crystal	system	functional	remark	lowest-formation-energy charge state across the whole amorphous In2O3 band gap [e]
vacant O site near the boundary between non-crystalline HfO2 and non-crystalline In2O3	1.0 Å into the amorphous HfO2 from interface 1	HISS	one site in one model; shallow levels aren't counted; a lower structure may be missing	2